First-principles data

[EAM (force field)] ordered W0.5Mo0.5Al5 [P312], -2% equibiaxial strain in (10-10): strain energy per atom = 4.323 meV atom⁻¹, direction-averaged in-plane stress σip (positive for tension) = -2.031 GPa
[PBEsol] RuPtPdNi [Pmmm]: atomic volume = 13.4 A^3/atom